Task: estimate the r²SCAN shifted to the HSE06 gap result for monoclinic BaP2O6 (space group #14).
Answer: 589 nm index of refraction with vibration direction approximately normal to (100) 1.63, index of refraction at 589 nm for light polarized 5° from the c-axis 1.64 and b-axis refractive index at 589 nm 1.65
Measurements on BaP2O6 (amorphous) find a refractive index of 1.5899 (at 546.06 nm, melt-quenched glass).